Calculated properties

At the r2SCAN+U level, monoclinic Co1 O6 Rh1 Y2 (space group P2₁/c) shows a stiffness coefficient c46 of 6.3 GPa.